With r2SCAN, we obtain for the θ-CuAl$_{2}$ ($\bar{5}$ $\bar{3}$ 4)/($\bar{3}$ 2 1) asymmetric 31° grain boundary doped with interstitial oxygen (site ranked 3 of 88 by stability with a machine-learned interatomic potential (1 = most stable), 0.91 solute atoms/nm²) (remark: not checked against measurements) a segregation energy from its most stable site in bulk CuAl2 (negative if bound) of 0.07 eV.